Pb(SeO3)2 (space group P21/c), holes
functional: r²SCAN + spin-orbit coupling
maximum PF/τ at 300 K: 6.9 ×10¹⁰ W/(m K² s)
maximum PF/τ at 600 K: 14 ×10¹⁰ W/(m K² s)
maximum PF/τ at 900 K: 18 ×10¹⁰ W/(m K² s)

CaFe2O4-type CaGa2O4, at 600 K
functional: DFT (r2SCAN)
50% quantile of the κL-weighted phonon frequency distribution: 99 cm^-1
90% quantile of the κL-weighted phonon frequency distribution: 258 cm^-1

KZn2(BO3)Br2 (space group R32)
functional: DFT (r2SCAN)
largest squared electromechanical coupling factor for thickness-shear vibration: 1.4 %
max. e31,f (clamped film): 0.17 C m⁻²
energy harvesting figure of merit in the optimum orientation: 0.74 GPa

AgGaSeS (space group Cc), CB electrons
functional: HSE06 + spin-orbit coupling
maximum PF/τ at 300 K: 1.6 ×10¹⁰ W/(m K² s)
maximum PF/τ at 600 K: 4.3 ×10¹⁰ W/(m K² s)
maximum PF/τ at 900 K: 7.7 ×10¹⁰ W/(m K² s)

GaTe (space group R-3m)
functional: r²SCAN and r²SCAN+rVV10
total (electronic + ionic) dielectric constant: 10
lab value: GaTe (monoclinic, C2/m): static permittivity 9.66 (in the basal plane)

BaPbF6 (space group R-3m)
functional: DFT (r2SCAN)
remark: has imaginary modes
lowest phonon frequency ω_min (imaginary shown as negative): -63 cm^-1
ω_max: 538 cm^-1

Ba2ZnTeO6 (space group Fm-3m), holes
functional: r²SCAN + spin-orbit coupling
Seebeck coefficient at 600 K and a carrier concentration of 1e+18 cm⁻³: 816 uV/K
Seebeck coefficient at 600 K and a carrier concentration of 1e+19 cm⁻³: 618 uV/K
Seebeck coefficient at 600 K and a carrier concentration of 1e+20 cm⁻³: 419 uV/K
Seebeck coefficient at 600 K and a carrier concentration of 1e+21 cm⁻³: 223 uV/K

UTiNb2O10 (space group Fddd)
functional: DFT (r2SCAN)
√⟨u²⟩ per Cartesian component for U at 298 K: 0.085 angstrom
√⟨u²⟩ per Cartesian component for Ti at 298 K: 0.079 angstrom
√⟨u²⟩ per Cartesian component for Nb at 298 K: 0.071 angstrom
√⟨u²⟩ per Cartesian component for O at 298 K: 0.108 angstrom

Ca2Al2SiO7 (space group P21)
functional: DFT (r2SCAN)
total (electronic + ionic) dielectric constant: 9
lab value: Ca2Al2SiO7 (gehlenite, P-421m): static permittivity 8.2 (298 K, at 1 MHz)

SrMg2Al2N4 (space group Cm)
functional: DFT (r2SCAN)
Al a-axis RMS displacement at 298 K: 0.059 angstrom
b-axis RMS displacement of Al at 298 K: 0.060 angstrom
u_rms,∥c(Al, 298 K): 0.059 angstrom
N a-axis RMS displacement at 298 K: 0.070 angstrom
b-axis RMS displacement of N at 298 K: 0.065 angstrom
u_rms,∥c(N, 298 K): 0.069 angstrom

Zr4CO (space group Pnc2)
functional: DFT (r2SCAN)
a-axis resistivity at 300 K: 110 uOhm cm
b-axis resistivity at 300 K: 200 uOhm cm
electrical resistivity along the c axis at 300 K: 160 uOhm cm

GeSb2Se4 (space group R3m), at 300 K
functional: r²SCAN+rVV10
50% quantile of the κL-weighted phonon frequency distribution: 43 cm^-1
90% quantile of the κL-weighted phonon frequency distribution: 99 cm^-1

Ba2InIrO6 (space group Fm-3m)
functional: DFT (r2SCAN)
remark: has imaginary modes; may be too low, without LO-TO splitting
ω_max: 771 cm^-1

BaLaAgS3 (space group Pnma)
functional: r²SCAN+rVV10
La a-axis RMS displacement at 298 K: 0.083 angstrom
b-axis RMS displacement of La at 298 K: 0.078 angstrom
u_rms,∥c(La, 298 K): 0.103 angstrom
S a-axis RMS displacement at 298 K: 0.103 angstrom
b-axis RMS displacement of S at 298 K: 0.094 angstrom
u_rms,∥c(S, 298 K): 0.100 angstrom

NbCl4 (space group C2/m)
functional: r²SCAN + spin-orbit coupling
remark: The undoped crystal's own electrons and holes change the coefficient by 10 μV/K or more up to 10¹⁹ per cm³ at 900 K, and the second set's often at heavier doping and lower temperature too. Those values, of which some even have their sign reversed, hang on the gap, and on giving electrons and holes the same relaxation time. r2SCAN usually makes a gap too narrow. HSE06 gives these bands a gap of 2.02 eV; The holes are so heavy that they may hop rather than move in bands, which the calculation assumes
thermopower S (undoped, best-conducting direction, 900 K): -757 uV/K
intrinsic Seebeck coefficient along the second most conductive axis at 900 K: -633 uV/K
Seebeck coefficient α without doping (third most conductive axis, T = 900 K): -727 uV/K

SrGa2S4 (space group I422), at 300 K
functional: DFT (r2SCAN)
50% quantile of the κL-weighted phonon frequency distribution: 76 cm^-1
90% quantile of the κL-weighted phonon frequency distribution: 149 cm^-1

Li2(BF4)F (space group I41/amd), holes
functional: r²SCAN + spin-orbit coupling
remark: The holes are so heavy that they may hop rather than move in bands, which the calculation assumes
Seebeck coefficient at 600 K and a carrier concentration of 1e+18 cm⁻³: 918 uV/K
Seebeck coefficient at 600 K and a carrier concentration of 1e+19 cm⁻³: 720 uV/K
Seebeck coefficient at 600 K and a carrier concentration of 1e+20 cm⁻³: 521 uV/K
Seebeck coefficient at 600 K and a carrier concentration of 1e+21 cm⁻³: 322 uV/K

Ca2MnO4 (space group I41/acd)
functional: r²SCAN+U and HSE06
highest polar LO phonon frequency: 829 cm^-1

EuZrS3 (space group Pnma), at 300 K
functional: DFT (r2SCAN)
median mean free path of heat-carrying phonons: 18 nm
median group speed of heat-conducting phonon modes: 2.4 km s⁻¹
median lifetime of the phonons responsible for heat conduction: 9.7 ps

Bi6O8S (space group R-3), CB electrons
functional: r²SCAN + spin-orbit coupling
Seebeck coefficient at 900 K and a carrier concentration of 1e+18 cm⁻³: -658 uV/K
Seebeck coefficient at 900 K and a carrier concentration of 1e+19 cm⁻³: -460 uV/K
Seebeck coefficient at 900 K and a carrier concentration of 1e+20 cm⁻³: -265 uV/K
Seebeck coefficient at 900 K and a carrier concentration of 1e+21 cm⁻³: -89 uV/K

zinc blende CdSe
functional: DFT (r2SCAN)
single-axis r.m.s. amplitude of vibration of Se at 0 K: 4.7 pm
single-axis r.m.s. amplitude of vibration of Se at 300 K: 14.8 pm
single-axis r.m.s. amplitude of vibration of Cd at 0 K: 4.9 pm
single-axis r.m.s. amplitude of vibration of Cd at 300 K: 16.4 pm

ordered Ba1.5Sr0.5Sn (space group Ibam)
functional: DFT (r2SCAN)
remark: may be too low, without LO-TO splitting
ω_max: 141 cm^-1

tetragonal PbO
functional: HSE06 + spin-orbit coupling
intrinsic carrier concentration at 900 K: 1.2e+15 cm^-3

Sr6Al7O16 (space group I-43d)
functional: DFT (r2SCAN)
√⟨u²⟩ per Cartesian component for Sr at 298 K: 0.085 angstrom
√⟨u²⟩ per Cartesian component for Al at 298 K: 0.068 angstrom
√⟨u²⟩ per Cartesian component for O at 298 K: 0.088 angstrom